Relaxed structures from a DFT study of interstitial Fe in ScAl7N8 (Cm)

They can include metastable forms and reference structures, such as a clean host or a free molecule. Learned potentials proposed many of the starting structures, and made any amorphous part.

A periodic cell (Al28FeN32Sc4, charge -1, net moment 1 μB), relaxed in DD-RSH-CAM with forces of up to 0.20 eV/Å left:
65
Lattice="-5.0116 6.3218 5.4805 5.0116 6.3218 -5.4805 -5.0257 6.3218 -5.484" pbc="T T T"
Al 0.041 11.086 -8.309
Al -2.229 9.445 -7.551
N -0.407 9.456 -7.558
Al 2.392 9.458 -7.402
Al -2.443 12.587 -7.285
N -0.539 12.606 -7.284
Al -2.547 15.775 -7.271
Fe -4.119 9.506 -6.295
N -2.876 6.301 -5.466
Sc -4.978 6.53 -5.49
N -2.364 9.459 -5.548
Sc -0.157 9.459 -5.507
N 2.064 9.456 -5.453
Sc -4.984 12.387 -5.499
N -2.882 12.611 -5.461
Al -4.998 15.78 -5.461
N -3.045 15.779 -5.433
Al -2.368 7.855 -4.562
Al -2.363 11.063 -4.555
N -5.564 14.221 -4.586
N -5.566 17.34 -4.586
Al -2.461 14.179 -4.54
N -0.446 7.747 -4.444
Al 2.248 7.748 -4.423
N -0.452 11.168 -4.438
N -5.953 7.869 -4.3
N -5.941 11.029 -4.307
N -3.107 4.749 -2.765
N 2.015 4.717 -2.798
N -3.13 7.903 -2.79
N -3.122 11.015 -2.782
Al -4.967 14.148 -2.828
N -3.104 14.164 -2.761
Al 0.003 4.752 -2.663
Al -5.062 7.901 -2.7
Al -5.055 11.011 -2.704
N 1.841 7.841 -2.589
Al -0.027 7.853 -2.642
Al -0.023 11.071 -2.642
N -0.747 3.14 -1.895
Al -2.56 6.313 -1.862
N -0.702 6.309 -1.902
N -5.663 9.457 -1.862
Al -2.483 9.458 -1.862
Al -2.549 12.606 -1.853
N -0.686 12.622 -1.892
N -0.587 9.462 -1.818
Al -7.45 12.637 -1.811
N -5.548 12.624 -1.811
Al -5.022 6.343 0.042
N -3.118 6.341 -0.028
N -2.929 9.454 -0.029
Al -5.029 12.568 0.034
N -3.122 12.564 -0.025
Sc -4.995 9.456 0.059
Al -1.017 3.122 0.261
Al -2.412 7.866 0.863
Al -2.414 11.041 0.866
Al -7.474 11.056 0.937
N -5.594 7.807 1.033
N -5.598 11.108 1.031
Al -2.749 4.835 1.052
N -2.99 7.854 2.675
Al -4.987 7.867 2.829
N -3.165 4.741 2.883

A periodic cell (Al28FeN32Sc4, charge -2), relaxed in DD-RSH-CAM:
65
Lattice="-5.0116 6.3218 5.4805 5.0116 6.3218 -5.4805 -5.0257 6.3218 -5.484" pbc="T T T"
Al 0.054 11.085 -8.321
N -0.412 9.457 -7.579
Al -2.206 9.458 -7.465
N -0.552 12.549 -7.265
Al -2.467 12.58 -7.261
Al -2.517 15.778 -7.22
N -2.481 9.46 -5.584
N -2.971 6.366 -5.458
Al 0.03 6.366 -5.468
Sc -0.093 9.458 -5.537
N 2.166 9.456 -5.495
N -2.972 12.549 -5.453
Al 0.032 12.547 -5.468
Al -5.015 15.78 -5.426
N -3.05 15.78 -5.39
Al -2.399 7.908 -4.551
N -5.591 14.196 -4.58
N -5.593 17.362 -4.58
Al -2.394 11.009 -4.549
Al -2.48 14.119 -4.542
N -0.481 7.827 -4.436
Al 2.372 7.836 -4.414
N -0.478 11.088 -4.434
N -5.864 7.904 -4.162
N -5.861 11.007 -4.164
N -3.103 4.776 -2.755
Al -0.076 4.832 -2.779
N -3.102 14.139 -2.753
Al -4.957 14.152 -2.84
N -0.751 3.137 -2.663
N 1.945 4.704 -2.728
N -3.122 7.918 -2.729
N -3.121 10.999 -2.73
Al -5.039 7.9 -2.565
Al -0.019 7.891 -2.642
N 1.857 7.864 -2.583
Al -5.039 11.013 -2.567
Al -0.017 11.023 -2.642
Al -2.463 3.136 -1.981
N -0.699 6.355 -1.924
N -0.698 12.558 -1.922
Al -2.544 6.322 -1.843
Al -2.504 9.458 -1.785
N -0.598 9.457 -1.769
Al -2.542 12.593 -1.841
Al -7.474 12.654 -1.784
N -5.56 12.686 -1.786
N -5.64 9.457 -1.706
Fe 0.764 3.135 -1.328
Sc -0.014 0.299 -0.026
Sc -0.017 5.971 -0.027
N -3.063 6.292 0.013
N -2.989 9.457 0.044
N -3.066 12.622 0.014
Al -0.642 3.134 0.318
Sc -5.083 9.457 0.295
N -5.632 7.619 0.916
Al -2.441 7.868 0.92
Al -2.442 11.046 0.92
Al -7.492 11.119 0.937
N -5.633 11.295 0.917
Al -2.638 4.755 1.066
Al -5.085 7.762 2.703
N -3.063 7.884 2.748
N -3.152 4.727 2.897

A periodic cell (Al28FeN32Sc4, charge -2, net moment 2 μB), relaxed in DD-RSH-CAM with forces of up to 0.16 eV/Å left:
65
Lattice="-5.0116 6.3218 5.4805 5.0116 6.3218 -5.4805 -5.0257 6.3218 -5.484" pbc="T T T"
Al 0.066 11.067 -8.323
N -0.435 9.457 -7.603
Al -2.239 9.457 -7.498
N -0.544 12.532 -7.268
Al -2.462 12.583 -7.268
Al -2.514 15.779 -7.22
N -2.385 9.457 -5.601
Sc -0.099 9.457 -5.552
N -2.979 6.379 -5.459
Al 0.034 6.377 -5.486
N 2.162 9.457 -5.462
N -2.979 12.535 -5.459
Al 0.035 12.537 -5.486
Al -5.003 15.779 -5.437
N -3.045 15.779 -5.394
N -5.578 14.202 -4.59
N -5.578 17.356 -4.59
Al -2.379 7.905 -4.549
Al -2.379 11.01 -4.55
Al -2.484 14.117 -4.549
N -0.449 7.827 -4.431
Al 2.313 7.806 -4.399
N -0.449 11.087 -4.431
N -5.924 7.844 -4.117
N -5.924 11.071 -4.117
N 1.961 4.731 -2.767
N -3.084 4.758 -2.752
Al -0.033 4.856 -2.843
Al -4.946 14.169 -2.842
N -3.084 14.156 -2.752
N -3.118 7.911 -2.736
N -3.118 11.003 -2.736
Al -5.037 7.886 -2.554
Al -0.022 7.89 -2.631
N 1.845 7.865 -2.561
Al -5.037 11.028 -2.554
Al -0.022 11.024 -2.631
Al -2.373 3.135 -1.972
Al -2.533 6.307 -1.852
N -0.688 6.337 -1.929
Al -2.534 12.607 -1.852
N -0.689 12.577 -1.929
Al -2.51 9.457 -1.788
N -0.608 9.457 -1.77
Al -7.474 12.653 -1.787
N -5.557 12.704 -1.787
N -5.632 9.457 -1.713
Fe 0.695 3.135 -1.117
Sc -0.038 0.282 -0.011
Sc -0.038 5.989 -0.011
N -3.069 6.303 -0.005
N -2.992 9.457 0.039
N -3.07 12.611 -0.005
Sc -5.092 9.457 0.306
Al -0.795 3.135 0.489
N -5.642 7.602 0.882
Al -2.427 7.868 0.9
Al -2.427 11.047 0.9
Al -7.495 11.119 0.932
N -5.642 11.312 0.882
Al -2.698 4.786 1.081
Al -5.045 7.736 2.637
N -3.051 7.861 2.714
N -5.689 9.457 2.734
N -3.167 4.727 2.919

A periodic cell (Al28FeN32Sc4, charge -3, net moment 1 μB), relaxed in DD-RSH-CAM with forces of up to 0.14 eV/Å left:
65
Lattice="-5.0116 6.3218 5.4805 5.0116 6.3218 -5.4805 -5.0257 6.3218 -5.484" pbc="T T T"
Al 0.058 11.052 -8.246
Al -2.542 9.472 -7.46
N -0.588 9.432 -7.429
N -0.568 12.658 -7.378
Al -2.495 12.678 -7.314
Al -4.744 15.835 -5.787
N -2.803 15.957 -5.619
Al -4.961 9.507 -5.496
N -3.004 9.502 -5.52
Sc -0.035 9.513 -5.488
N 2.033 9.511 -5.458
N -3.011 12.684 -5.511
N 2.066 6.279 -5.386
Al 0.134 6.257 -5.292
Sc -5.152 12.951 -5.33
Al -2.442 7.903 -4.611
Al 2.582 7.919 -4.56
N -5.575 7.98 -4.573
N -5.554 10.974 -4.575
Al -2.508 11.124 -4.606
N -0.624 11.217 -4.587
Al -2.642 14.279 -4.562
N -5.497 17.258 -4.574
N -0.55 7.817 -4.506
Fe -5.784 15.33 -3.978
N -6.233 13.404 -3.624
Al 0.048 11.173 -2.862
Al -4.966 7.913 -2.818
N -3.063 7.92 -2.798
N 1.938 7.931 -2.754
Al -4.955 11.035 -2.794
N -3.06 11.046 -2.791
N -3.075 4.759 -2.742
N 1.898 4.814 -2.693
Al 0.021 7.912 -2.739
Al 0.005 4.802 -2.632
N -3.007 14.199 -2.617
Al -4.884 13.981 -2.506
N -5.616 9.452 -2.075
Al -7.3 12.759 -2.064
Al -7.452 9.553 -1.995
N -0.505 9.594 -2.038
N -0.669 12.616 -1.958
N -0.636 6.386 -1.883
Al -2.445 9.489 -1.854
Al -2.477 3.191 -1.792
N -0.608 3.212 -1.796
Al -2.506 6.374 -1.846
Al -2.511 12.57 -1.791
N -5.365 12.412 -1.547
N -3.152 6.341 -0.06
N -3.186 9.533 -0.136
Sc -5.224 9.557 -0.065
N -7.93 12.694 -0.08
Al -5.065 6.385 -0.035
Al -2.405 4.823 0.894
Al -7.443 11.182 0.91
N -5.712 7.852 0.952
Al -2.675 7.943 1.005
Al -2.436 10.882 0.977
N -5.598 11.168 1.121
N -3.054 4.811 2.668
Al -5.177 7.921 2.746
N -3.374 7.933 2.853
Sc -4.964 6.311 5.409

A periodic cell (Al28FeN32Sc4, charge -4), relaxed in DD-RSH-CAM with forces of up to 0.14 eV/Å left:
65
Lattice="-5.0116 6.3218 5.4805 5.0116 6.3218 -5.4805 -5.0257 6.3218 -5.484" pbc="T T T"
Al 0.078 11.047 -8.246
Al -2.514 9.458 -7.558
N -0.541 9.419 -7.45
N -0.565 12.657 -7.376
Al -2.5 12.676 -7.311
Al -4.761 15.808 -5.758
N -2.797 15.981 -5.637
Al -4.942 9.513 -5.503
N -2.986 9.501 -5.538
Sc -0.041 9.509 -5.504
N -3.016 12.679 -5.513
N 2.085 6.264 -5.368
N 2.032 9.518 -5.44
Al 0.159 6.236 -5.286
Sc -5.162 12.981 -5.303
Al -2.434 7.908 -4.625
Al 2.588 7.913 -4.56
N -5.566 7.981 -4.581
N -5.547 10.979 -4.578
Al -2.502 11.124 -4.623
N -0.613 11.217 -4.593
N -5.466 17.25 -4.563
N -0.54 7.809 -4.514
Al -2.713 14.29 -4.537
Fe -5.795 15.332 -3.952
N -6.244 13.4 -3.591
Al 0.052 11.164 -2.863
Al -4.966 7.912 -2.822
N -3.063 7.917 -2.81
N 1.936 7.931 -2.755
Al -4.948 11.028 -2.792
N -3.052 11.046 -2.809
N -3.062 4.761 -2.732
N 1.879 4.829 -2.683
Al 0.022 7.913 -2.746
Al 0 4.811 -2.619
N -2.961 14.184 -2.558
Al -4.842 13.964 -2.526
N -5.636 9.446 -2.099
Al -7.303 12.768 -2.072
Al -7.465 9.559 -2.005
N -0.501 9.588 -2.038
N -0.664 12.592 -1.951
N -0.638 6.403 -1.869
Al -2.452 9.491 -1.861
Al -2.473 3.188 -1.771
N -0.609 3.217 -1.789
Al -2.505 6.381 -1.841
Al -2.502 12.548 -1.767
N -5.343 12.399 -1.54
N -3.279 9.588 -0.206
N -3.145 6.363 -0.059
Sc -5.284 9.56 -0.069
N -7.929 12.703 -0.086
Al -5.064 6.404 -0.023
Al -2.399 4.843 0.897
Al -7.453 11.193 0.908
N -5.753 7.851 0.961
Al -2.651 8.021 0.995
Al -2.42 10.79 0.998
N -5.614 11.176 1.138
N -3.055 4.816 2.661
Al -5.201 7.912 2.748
N -3.405 7.913 2.855
Sc -4.965 6.298 5.412

A periodic cell (Al28FeN32Sc4, charge -2, net moment 2 μB), relaxed in DD-RSH-CAM with forces of up to 0.13 eV/Å left:
65
Lattice="-5.0116 6.3218 5.4805 5.0116 6.3218 -5.4805 -5.0257 6.3218 -5.484" pbc="T T T"
Al 0.078 11.066 -8.33
Al -2.234 9.415 -7.555
N -0.418 9.461 -7.621
Al -2.455 12.59 -7.292
N -0.544 12.553 -7.301
Al -2.544 15.781 -7.251
N -2.322 9.388 -5.671
Sc -0.147 9.445 -5.555
N -2.94 6.329 -5.471
Al 0.023 6.329 -5.455
Sc -5.027 12.271 -5.473
N -2.93 12.567 -5.482
Al -0.036 12.573 -5.492
N 2.158 9.475 -5.447
Al -5 15.772 -5.449
N -3.043 15.771 -5.416
Al -2.377 7.868 -4.574
Al -2.513 10.952 -4.595
Al -2.483 14.131 -4.559
N -5.559 14.202 -4.6
N -5.563 17.358 -4.6
N -0.453 7.787 -4.42
Al 2.293 7.806 -4.421
N -0.482 11.104 -4.443
N -5.947 7.855 -4.179
N -6.082 11.236 -4.051
N -3.063 4.738 -2.759
N 1.971 4.717 -2.775
Al -0.016 4.802 -2.814
N -3.104 7.897 -2.761
Al -4.937 14.167 -2.847
N -3.071 14.172 -2.753
N -3.1 11.019 -2.72
Al -5.024 7.882 -2.627
Al -0.026 7.866 -2.625
N 1.839 7.861 -2.581
Al -0.072 11.042 -2.633
Al -5.025 11.064 -2.599
N -0.592 3.103 -2.372
Al -2.409 3.135 -1.915
Al -2.531 6.297 -1.852
N -0.677 6.299 -1.916
N -0.673 12.634 -1.915
N -0.612 9.448 -1.783
N -5.639 9.463 -1.808
Al -2.496 9.451 -1.815
Al -7.449 12.619 -1.815
Al -2.525 12.621 -1.849
N -5.532 12.705 -1.758
Fe 0.759 3.248 -0.873
Sc -0.001 0.268 -0.001
N -3.139 6.328 -0.041
N -2.957 9.45 0.015
N -3.08 12.598 -0.005
Sc -5.031 9.446 0.142
Al -0.82 3.265 0.659
N -5.632 7.691 0.904
Al -2.404 7.837 0.866
Al -2.415 11.046 0.888
Al -7.49 11.082 0.919
N -5.622 11.207 0.915
Al -2.821 4.834 1.082
Al -4.986 7.775 2.64
N -3.023 7.826 2.673
N -3.234 4.72 2.938

A periodic cell (Al28FeN32Sc4, charge +1, net moment 3 μB), relaxed in HSE06:
65
Lattice="-5.0116 6.3218 5.4805 5.0116 6.3218 -5.4805 -5.0257 6.3218 -5.484" pbc="T T T"
Al 0.029 11.03 -8.261
N -0.535 9.455 -7.486
Al 2.435 9.456 -7.461
Al -2.434 9.455 -7.333
Al -2.445 12.581 -7.297
N -0.534 12.578 -7.287
Al -2.506 15.777 -7.306
Sc -4.997 6.35 -5.471
N -2.485 9.455 -5.456
Sc -0.109 9.455 -5.499
N 2.149 9.454 -5.517
Sc -4.997 12.56 -5.471
N -2.923 12.606 -5.486
Al -4.985 15.777 -5.46
N -3.033 15.777 -5.466
Al -2.277 7.784 -4.561
Al -2.277 11.128 -4.561
Al -2.456 14.181 -4.568
N -0.414 7.734 -4.459
Al 2.414 7.801 -4.487
N -5.716 7.955 -4.456
N -5.715 10.955 -4.455
N -0.413 11.177 -4.459
N -5.588 14.258 -4.537
N -5.588 17.295 -4.537
Fe -4.043 9.458 -4.132
N -3.094 4.744 -2.776
N -3.083 7.895 -2.769
N -3.082 11.016 -2.768
Al -4.982 14.202 -2.78
N -3.094 14.167 -2.775
Al 0.023 4.723 -2.741
N 1.944 4.705 -2.725
Al -5.06 7.824 -2.683
Al 0.058 7.84 -2.677
N 1.95 7.846 -2.667
Al -5.061 11.087 -2.681
Al 0.059 11.07 -2.677
N -0.645 3.133 -1.905
Al -2.501 6.299 -1.855
N -0.62 6.276 -1.908
N -5.623 9.455 -1.931
Al -2.501 12.611 -1.856
N -0.62 12.635 -1.909
Al -2.415 9.455 -1.821
N -0.513 9.456 -1.827
Al -7.457 12.651 -1.816
N -5.546 12.655 -1.806
Al -0.88 3.133 -0.072
Al -4.946 6.333 0.024
N -3.029 6.336 -0.008
Sc -4.994 9.456 0.004
N -2.933 9.456 -0.012
N -7.935 12.626 -0.005
Al -4.947 12.577 0.024
N -3.029 12.574 -0.008
Al -2.442 7.903 0.935
Al -2.441 11.008 0.936
Al -7.468 11.051 0.912
Al -2.597 4.786 0.992
N -5.59 7.799 0.976
N -5.59 11.112 0.976
Al -4.987 7.866 2.739
N -3.061 4.743 2.812
N -3.067 7.883 2.755
